DFT results

crystal & case & functional & magnetic moment enclosed by the atom-centred spheres of the SiCl at a simulation time of 117.52 fs [μB] & magnetic moment enclosed by the atom-centred spheres of the SiCl at a simulation time of 151.04 fs [μB] \\
\hline
initially bare Si(100), with buckled dimers (p(2×2)), then modified (added Cl: 5.1 per nm²) & recoil ejection of SiCl from the surface, kick along the outward normal to the group SiCl as a whole, which has 3 Si-Si bonds to the surface and whose Si lies 1.94 Å below the highest atom, 1.18 nm² cell at 0 K, one trajectory after a recoil of 9.406 eV & r2SCAN molecular dynamics & 0.17 & 0.26 \\